Computed values

[r2SCAN+rVV10] Zr2InN(0001) (P6_3/mmc)/zirconium(0001) (P6_3/mmc): ideal work of separation = 4.02 J/m2, minimum distance across the interface d_min = 3.25 angstrom, contact potential across the interface = 0.145 eV
[r2SCAN+rVV10] Im-3m Na(111) on P-3m1 HfSe2(0001): minimum distance across the interface d_min = 2.90 angstrom, interface dipole (ID) = -2.39 eV